First-principles data

When a surface Al atom (bonded to 3 N, and to C and Zn of the adsorbate; 1.7 Å below the adsorbate-free surface's top heavy atom; one of 2 alike) beside intact adsorbed ZnEt2 on AlN (0001) face with adsorbed fluorine (F/top-layer Al atomic ratio = 0.75) (surface concentration Γ = 1.00 nm⁻²) is calculated with r2SCAN+rVV10 (remark: the slab has an unscreened polarization field; at best metastable, as a reacted form is lower; a bond of the surface opens), the shortest bond length Al-N is 1.87 Å, the longest bond length Al-N is 1.91 Å, the bond length Al-C (to the adsorbate) is 2.20 Å and the bond length Al-Zn (to the adsorbate) is 2.65 Å.

When an Al atom (bonded to 3 N, and to O of the surface) of intact adsorbed Al(NMe2)3 on hydroxylated monoclinic HfO2 (-111) facet with 2.3 terminal OH and 2.3 μ-OH groups per nm² (surface concentration Γ = 0.76 nm⁻²) is calculated with r2SCAN+rVV10, the shortest bond length Al-N is 1.83 Å, the longest bond length Al-N is 1.96 Å, the bond length Al-O (to the surface) is 1.81 Å and the height above the adsorbate-free surface's top heavy atom is 0.9 Å.